With r²SCAN+rVV10, we obtain for Ba4Al2TaNbO12 (space group I4/mmm) an energy of formation of -3.29 eV per atom. Calculations on ScTlSe2 (space group R-3m) (-3.6% uniaxial strain along [0001], other dimensions held) with GGA-PBEsol yield a mean distance to the nearest neighbour of 2.803 Å, a shortest distance from Tl to its first shell of neighbours of 3.137 Å and a longest distance from Tl to its first shell of neighbours of 3.137 Å. Calculations on strontium plumbate (space group I4/mcm) with GGA-PBEsol (remark: without LO-TO splitting) yield a top optical phonon of 623 cm⁻¹. Calculations on Sr2ZrRuO6 (space group C2/m) with GGA-PBEsol yield a density of states within about 0.2 eV of the Fermi level of 0.259 states/eV per atom, a spin polarisation near the Fermi level of -94.90 % and a largest spin moment on one atom of 1.064 μB. With LDA, we obtain for rock salt niobium carbide a density of states within about 0.2 eV of the Fermi level of 0.352 states/eV per atom and a mean Fermi velocity of 8.299 10⁵ m/s. With r²SCAN, we obtain for SnGeO4 (space group Cmmm) a volume of 10.7 Å³ per atom. Calculations on a sheet of molybdenum disulfide (-0.8% in-plane uniaxial strain perpendicular to the shortest lattice vector) with PET-OMAD-S (machine-learned potential) yield a lowest optical phonon at the zone centre (negative if imaginary) of 265.0 cm⁻¹. Calculations on BiSb3SeTe5 (space group R3m) with PBEsol0 yield a calculated smallest direct gap of 0.722 eV.